Calculated properties

## gas-phase dissociative ionization e⁻ + ZnCl2(OMe2) → ZnCl2 + Me2O⁺ + 2 e⁻
B2GP-PLYP-D3(BJ)//ωB97X-D3(BJ) results
remark: not checked against measurements
thermochemical threshold energy at 0 K: 10.60 eV

## the gas-phase dissociative ionization e⁻ + 4-ClC6H4NH2 → C6H6N (SMILES Nc1cc[c]cc1) + Cl⁺ + 2 e⁻, parent molecule: 4-chloroaniline
PBE0-D3(BJ)//ωB97X-D3(BJ) results
thermochemical threshold energy at 0 K: 17.16 eV

## gas-phase ion-pair formation e⁻ + RhCp(PH3) → RhCp⁻ + PH3⁺ + e⁻
PBE0-D3(BJ)//ωB97X-D3(BJ) results
remark: not checked against measurements; a ground state's spin is unsure
thermochemical threshold energy at 0 K: 10.70 eV

## reaction MoOBr(g) + e⁻ → MoBr⁺(g) + O(g) + 2e⁻
CCSD(T)//ωB97X-D3(BJ) results
remark: not checked against measurements; some of this molecule's thresholds have a large triples correction
thermochemical threshold energy at 0 K: 14.40 eV

## ion-pair production in the gas phase (e + CF3OCH3 → CF3OCH2⁺ + H⁻ + e), parent molecule: methyl trifluoromethyl ether
PBE0-D3(BJ)//ωB97X-D3(BJ) results
remark: not checked against measurements
thermochemical threshold energy at 0 K: 11.72 eV

## the gas-phase dissociative electron attachment e⁻ + AlMe(NCO) → Al(NCO)⁻ + CH3
CCSD(T)//ωB97X-D3(BJ) results
remark: not checked against measurements
thermochemical threshold energy at 0 K: 1.21 eV

## gas-phase dissociative ionization e⁻ + VO(OMe) → V(OMe) + O⁺ + 2 e⁻
PBE0-D3(BJ)//ωB97X-D3(BJ) results
remark: not checked against measurements
thermochemical threshold energy at 0 K: 20.01 eV

## H⁻ + SnHCl⁺ (rearranged) ion-pair channel of gas-phase SnH2Cl under electron impact
r2SCAN-D4//ωB97X-D3(BJ) results
remark: not checked against measurements
thermochemical threshold energy at 0 K: 9.61 eV